DFT results

According to r²SCAN, BaY3(BO3)4 (R32) has a Ba 5d PDOS at EF (states/eV/Ba atom) of 0.074, an Y 4d PDOS at EF (states/eV/Y atom) of 0.072, a B 2p PDOS at EF (states/eV/B atom) of 0.007 and an O 2p PDOS at EF (states/eV/O atom) of 0.72.

At the r²SCAN level, trigonal Ga2Ti3V (P-3m1) shows a d ln M/d ln V of 3.24 and a bulk modulus of 125 GPa.

According to r²SCAN, trigonal Al2Pt3 (P-3m1) has an unscreened Drude ħω_p of 6.35 eV, a minimum unscreened ħω_p over polarizations of 6.19 eV, an energy of the lowest plasmon mode of 21.00 eV, a localized surface plasmon resonance quality factor −ε1/ε2 at 633 nm of 0.46, an αs (opaque sample) of 32 % and a visible transmittance T_vis at a film thickness of 10 nm of 27 %.

According to r²SCAN+U, orthorhombic CoO4S (Pmn21) has an electron effective mass of 31.00 m_e.